Calculated properties

GaAlNAs (P3m1) | PET-OMat-S (machine-learned potential) | volume: 17.1 Å³/atom